Computed values

According to DD-PBE0 on HSE06 geometries, interstitial zirconium in Si (charge +2, spin 1, about C3v symmetry, nucleus: Si with 4 Si at 2.35 Å, 6.12 Å from the atom with the most spin, mean of 6 alike) (remark: the isotropic part lacks core polarization) has an isotropic ²⁹Si hyperfine parameter A_iso of -3.83 MHz and an axial component b of the ²⁹Si hyperfine tensor (A∥ = a + 2b) of -0.41 MHz.